DFT results

According to PET-MAD-S 1.6 (machine-learned potential), CdHgZn2Te2Se2 (space group Pm) has an E_form of -0.55 eV per atom.
At the PET-OMAD-S (machine-learned potential) level, Mg5SeS3Te (space group Cm) shows an E_form of -1.26 eV per atom.
According to HSE06+D3(BJ), a sheet of Te2As2S (space group P-1) (1 layer) (remark: doubtful: it includes the strain energy of another functional's geometry) has an E_form of 0.11 eV per atom.
According to AM05, Ba2ZnO3 (space group C2/c) (remark: doubtful: it includes the strain energy of another functional's geometry) has an E_form of -2.42 eV per atom.